Task: estimate the r2SCAN+rVV10 result for a (010)-oriented surface of orthorhombic Rb₂MgO₂ (Ibam).
Answer: ionisation energy 2.2 eV

Q: What does r2SCAN+rVV10 give for tetragonal GaGe₂Sb (I4̄2d)?
A: The B0 is 60 GPa.

Task: estimate the r2SCAN meta-GGA result for trigonal Ti₁₁VSi₆ (P3̄1m).
Answer: E_form -0.6 eV atom⁻¹

Task: estimate the r2SCAN meta-GGA result for the (001) surface of Sr2Gd5As5O2 (I4/mmm).
Answer: workfunction 2.0 eV

Q: What does GGA-PBEsol give for tetragonal LaRuGaN (P4/nmm)?
A: The average volume per atom is 17 Å³/atom.

Q: What does r2SCAN meta-GGA give for trigonal TlAsTeO₆ (P3̄1c)?
A: The E_form is -1.1 eV atom⁻¹.

Q: What does r2SCAN meta-GGA give for a (101)-oriented surface of orthorhombic CuInS₂ (C222)?
A: The r²SCAN adsorption energy E_ads of molecularly adsorbed H₂ is -0.06 eV.

Q: What does HSE06 hybrid DFT give for SrCa(O2)(OH)2 (C2/m)?
A: The computed min. direct gap is 4.77 eV and the computed band gap including spin-orbit coupling is 4.48 eV.

Q: What does r2SCAN meta-GGA give for a (112̄1)-oriented surface of hexagonal ScNb₃Mo₂N₆ (P6̄)?
A: The γ_surf is 2.8 J m⁻².

Task: estimate the r2SCAN meta-GGA result for tetragonal MgFe₂Ir₄Be (I4₁/amd).
Answer: total magnetic moment per atom 1.0 μ_B/atom

Q: What does GGA-PBEsol give for Na2Mg5HfTa4Ru4 (P4mm)?
A: The G is 35 GPa and the Young's modulus is 89 GPa.

Task: estimate the RPBE result for a (110)-oriented surface of orthorhombic IrB₂ (Pmmn).
Answer: ΔE_O (RPBE) 0.23 eV, RPBE adsorption energy of CO -1.14 eV and ΔE(*O) − ΔE(*CO) (GGA-RPBE) 1.38 eV

Q: What does r2SCAN meta-GGA give for hexagonal WSe (P6₃/m)?
A: The theoretical density is 8.84 g/cm^3, the signed distance to the hull of all other phases (positive above) is 169 meV/atom, the cohesive energy per atom is 5.54 eV atom⁻¹ and the DOS(EF) is 0.46 per eV per atom.

Task: estimate the r2SCAN+rVV10 result for rhombohedral Cs₆OTe (R3̄m) (remark: the magnetic order is undecided).
Answer: max. atomic moment 0.01 Bohr magnetons, μ_0M_s 0.02 T and Fermi-level spin polarization magnitude 14 %

Q: What does r2SCAN+rVV10 give for triclinic Tl₄Y₇UCl₂₈ (P1)?
A: The average volume per atom is 27 Å³/atom.

Task: estimate the r2SCAN+rVV10 result for K2Pb(OH)6 (R-3).
Answer: total magnetic moment per atom 0.0 μ_B/atom

Q: What does r2SCAN meta-GGA give for tetragonal VSi₂ (I4/mmm)?
A: The E_form is -0.4 eV atom⁻¹.
In the lab, VSi2 (hexagonal, P6222) shows a formation enthalpy of -122.2 kJ/mol, or -0.4222 eV/atom (298 K).

Q: What does GGA-PBEsol give for a (001)-oriented surface of orthorhombic Hf₄CuAu₃ (Pmm2)?
A: The γ_surf is 1.7 J m⁻².

Q: What does G0W0 from r2SCAN give for Hf3Sn5O16 (C2)?
A: The computed direct–fundamental quasiparticle gap difference (G₀W₀, electron–hole interaction neglected) is 0.06 eV.

Q: What does r2SCAN meta-GGA give for triclinic Ca₇BeNb₈F₄₈ (P1)?
A: The theoretical density is 3.10 g/cm^3, the signed distance to the hull of all other phases (positive above) is 51 meV/atom and the cohesive energy per atom is 5.32 eV atom⁻¹.

Task: estimate the r2SCAN meta-GGA result for orthorhombic Y₃RhSn₂ (Pnma).
Answer: theoretical density 6.43 g/cm^3, signed distance to the hull of all other phases (positive above) -2 meV/atom, cohesive energy per atom 4.96 eV atom⁻¹ and DOS(EF) 0.40 per eV per atom

Q: What does the study of adsorption in HSE06+D4 (starting from r2SCAN's structures) give for the (001) surface of TiNb2MoC4 (P21/m)?
A: The adsorption energy of hydrogen from HSE06 with the D4 dispersion correction is 0.22 eV.

Task: estimate the r2SCAN+rVV10 result for trigonal KY₁₄Zr₇Ni₁₄Si₁₄Cl₁₄ (P3̄).
Answer: average volume per atom 22 Å³/atom

Task: estimate the r2SCAN+rVV10 result for the (010) surface of (CO2)2(SO3) (C2).
Answer: γ_surf 0.1 J m⁻²

Q: What does r2SCAN meta-GGA give for triclinic Sr₁₆AuHf₁₅O₄₈ (P1̄)?
A: The average volume per atom is 14 Å³/atom.

Task: estimate the r2SCAN+rVV10 result for a (001)-oriented surface of monoclinic TeSe₄ (Cc) (remark: may be polar).
Answer: γ_surf 0.3 J m⁻²

Q: What does r2SCAN+rVV10 give for monoclinic Rb₄SrGd₂ThO₈ (C2/m)?
A: The computed band gap is 3.8 eV.

Q: What does r2SCAN meta-GGA give for LiNbO3-type MgTiO₃ (R3c)?
A: The E_form is -3.2 eV atom⁻¹.
In experiments on MgTiO3 (geikielite, rhombohedral, R-3), the formation enthalpy is -1573 kJ/mol (298 K).

Q: What does r2SCAN meta-GGA give for L12 TiAl₃?
A: The G is 79 GPa and the Young's modulus is 193 GPa.
Experimentally, TiAl3 (tI8, I4/mmm) has a shear modulus of 93 GPa (polycrystal, average of single-crystal constants). Experimentally, TiAl3 (I4/mmm) has a Young's modulus of 215 GPa.

Task: estimate the r2SCAN meta-GGA result for Ag3Mg4In2AlS10 (C2).
Answer: E_form -1.1 eV atom⁻¹

Q: What does r2SCAN+rVV10 give for Ba2C3 (C2/m)?
A: The E_form is -0.2 eV atom⁻¹.

Task: estimate the HSE06 hybrid DFT result for monoclinic AlVO(PO₄) (C2/c).
Answer: computed band gap 4.1 eV